HSE06@PBE predicts that CsHgAs₃O₆ [No. 146] (biaxially strained by +2% in the (0001) plane, cell otherwise fixed) has a theoretical band gap of 2.5 eV.

MACE-MPA-0 (machine-learned potential) gives WVO₄ [No. 65] (+2.4% strain applied along the [100] axis) (remark: doubtful: it relaxed to a cell whose proportions differ from the given one's by over 8%) an energy relative to the unstrained cell of 7.077 meV/atom and a uniaxial stress, positive in tension of 8.158 GPa.

GGA-PBE gives AgRu [No. 59] (remark: doubtful: it includes the strain energy of another functional's geometry) an energy relative to the P-6m2 order of -98.56 meV/atom.

GGA-PBEsol predicts that FeCoPd₂ [No. 225] has a formation energy of 0.2 eV/atom.

PET-OMAD-S (machine-learned potential) gives Hf₃CN₂ [No. 11] (remark: without LO-TO splitting) a highest zone-center phonon of 634 cm-1.

optB88-vdW gives MgCrO₄ [No. 63] (-1% strain applied along the [001] axis) an electron effective mass of 2.70 m_e.

PET-OMat-S+D3(BJ) (machine-learned potential) predicts that MoSeTe [No. 187] (-4.5% isotropic strain within the (0001) plane) has an energy relative to the unstrained cell of 59.07 meV/atom and a mean in-plane stress, positive in tension of -10.49 GPa.

GGA-PBEsol gives Ge6TeSe5 [Cm] (+1.2% uniaxial strain along [001]) an energy relative to the unstrained cell of 0.714 meV/atom and a uniaxial stress, positive in tension of 0.872 GPa.

r²SCAN gives Pb2ZrTiO6 [P4/mmm] (at 6 GPa) a volume of 13 Å³/atom.

revPBE predicts that Cu₃ZnF₈ [No. 65] has a density of states within about 0.4 eV of the Fermi level of 0.422 states/eV per atom, a spin polarisation near the Fermi level of -93.41 % and a largest spin moment on one atom of 0.751 μB.

MACE-MPA-0 (machine-learned potential) predicts that Co₂Ag₃ [No. 166] (remark: without LO-TO splitting) has a highest zone-center phonon of 187 cm-1.

GGA-PBE gives Zr₆Co₆Ni₁₇ [No. 225] a lattice constant a of 11.46 Å.

HSE06@PBE gives rhombohedral perovskite BiAlO₃ (initial structure: P1) a theoretical smallest direct gap of 4.049 eV.

rigid-ion Morse (force field) predicts that ordered Mg₀.₅Zn₀.₅O [No. 156] (+3.6% strain applied along the [0001] axis) has a volume of 12 Å³/atom.

optB88-vdW gives TaSn₂Se₆ [No. 164] a density of states within about 0.2 eV of the Fermi level of 0.305 states/eV per atom.

r2SCAN+rVV10 predicts that Hf2NbTiO8 [P-42m] (+1.5% biaxial strain in the (001) plane) has a theoretical band gap of 0.0 eV.

GGA-PBEsol predicts that CsNC [No. 38] has a volume of 25 Å³/atom.

GW (G0W0 from PBE) predicts that hexagonal La₂O₃ (strained +4.5% in shear between [11̄00] and [112̄0]) has a theoretical band gap of 5.3 eV. As measured, unstrained La2O3 (P-3m1) has a band gap of 5.7 eV.

GGA-PBEsol predicts that ordered Ga₀.₈Al₀.₂N [No. 119] (biaxially strained by +1.5% in the (100) plane, cell otherwise fixed) has an electron effective mass of 0.17 m_e.

GGA-PBEsol predicts that MgBi₂O₅ [No. 63] (pressurized to 3 GPa) has a lattice constant a of 4.235 Å, a lattice constant b of 10.61 Å, a lattice constant c of 10.73 Å, a density of 7.195 g/cm³, a mean distance to the nearest neighbour of 2.110 Å and a shortest distance from O to its first shell of neighbours of 2.013 Å.

r²SCAN predicts that NbWGeSi₃ [No. 8] (pressurized to 4 GPa) has a lattice constant a of 8.638 Å, a lattice constant b of 3.247 Å, a lattice constant c of 6.507 Å, a density of 8.503 g/cm³, a mean distance to the nearest neighbour of 2.624 Å and a shortest distance from Nb to its first shell of neighbours of 2.658 Å.

GGA-PBE gives ZrNb₂TaN₄ [No. 8] a density of states within about 0.2 eV of the Fermi level of 0.368 states/eV per atom.

GGA-PBE gives TiVO4 [I-4m2] (started as F222) a volume of 11 Å³/atom.

GGA-PBEsol gives WMo3N4 [Fmm2] (-0.8% uniaxial strain along [010]) a lattice constant a of 5.689 Å, a lattice constant b of 5.647 Å, a lattice constant c of 9.884 Å, a density of 11.04 g/cm³, a mean distance to the nearest neighbour of 2.154 Å and a shortest distance from Mo to its first shell of neighbours of 2.147 Å.